Simulation summary

Compound, Theory, Remark, Log10 of the forward rate constant in s⁻¹ (200 °C), Log10 of the forward rate constant in s⁻¹ (300 °C), Log10 of the forward rate constant in s⁻¹ (400 °C), "Log10 of the backward rate constant in s⁻¹ (300 °C, per site at unit coverages)"
the reaction Mo(NH)F5* → MoNF5* + H* on Mo/N-terminated β-Mo2N(001), harmonic transition-state theory on rev-vdW-DF2, this method missed its lab check on barriers, 6.2, 7.3, 8.1, 1.0